Within transition-state theory on rev-vdW-DF2//r2SCAN+rVV10, the reaction C4H12NSi* + H2 → C4H13NSi + H* at a full inhibitor layer of bis(dimethylamino)dimethylsilane (bound by SiMe2(NMe2)2 → SiC4H12N* + C2H6N*; 1.3 per nm²) on bare W(110) (1.48 nm² cell, gas at 10 Pa) (remark: r2SCAN+rVV10 missed its lab check on layers' densities and losses; the adsorbed product is no minimum; the loss may only thin the layer; the products lie above the transition state; the saddle covers only an earlier part of the step; the saddle may be that of another motion) is found to have a log10 of the net rate per site in s⁻¹, ignoring competing reactions (150 °C) of -9.6, a log10 of the net rate per site in s⁻¹, ignoring competing reactions (250 °C) of -4.2, a log10 of the net rate per site in s⁻¹, ignoring competing reactions (350 °C) of -1.9 and a log10 of the net rate per site in s⁻¹, ignoring competing reactions (450 °C) of -0.4.